tetragonal Ra3Hf2Se7 in I4/mmm | r²SCAN+rVV10 | atomic volume 30.5 Å³/atom
Rb3Gd(PO4)2 in P-3m1 | r2SCAN | atomic volume 16.5 Å³/atom